With HSEsol, we obtain for the (100) surface of MnCo3 (I4/mmm) (5.2 Å film) (remark: doubtful: it includes the strain energy of another functional's geometry) an E_surf of 1.69 J/m².
With HSE06, we obtain for TaHf5C6 (C2/m, No. 12) (remark: doubtful: it includes the strain energy of another functional's geometry) a formation energy of -1.04 eV per atom.